Simulation summary

DFT (r2SCAN) predicts that ZnPb3 (Fm-3m) has a theoretical band gap of 0.00 eV.
DFT (PBEsol) gives Co2OS (P-6m2) (at 10 GPa) (remark: doubtful) a density of states within about 0.2 eV of the Fermi level of 0.533 states/eV per atom.
r2SCAN+SOC predicts that PtCu3Sn4 (P2/m) (+1% biaxial strain in the (010) plane) has a density of states within about 0.2 eV of the Fermi level of 0.350 states/eV per atom.
PET-MAD-S 1.6 (machine-learned potential) predicts that Ru3Cu2NiAl6 (Cmmm) (-3.6% uniaxial strain along [010]) has an energy relative to the unstrained cell of 16.20 meV/atom and a uniaxial stress, positive in tension of -11.45 GPa.
DFT (PBE) gives ScInS2Te (Imm2) a formation energy of -0.93 eV per atom.
DFT (LDA) gives BaPbO3 (Imma) (remark: doubtful: the gap is so narrow that the bands may be inverted) a mean electron effective mass of 0.70 electron masses.
DFT (r2SCAN) predicts that Ag2ZnSiH8 (P3m1) has a theoretical band gap of 0.00 eV.
DFT (PBE) gives TiNbMo2N4 (Cm) a formation energy of -0.97 eV per atom.
HSE06@PBE predicts that an atomically thin sheet of lead sulfide has an ionization potential of 4.70 eV.
DFT (PBE) predicts that ZnTiIr2 (Fm-3m) (-0.8% biaxial strain in the (111) plane) has a lowest optical phonon at the zone centre (negative if imaginary) of 161.3 cm⁻¹.
DFT (LDA) gives CPb3 (P-4m2) (remark: doubtful) a mean Fermi velocity of 5.620 10⁵ m/s.
DFT (PBEsol) gives calcium iodide (Pnnm) (+1.6% uniaxial strain along [010]) an energy relative to the unstrained cell of 0.509 meV/atom and a uniaxial stress, positive in tension of 0.258 GPa.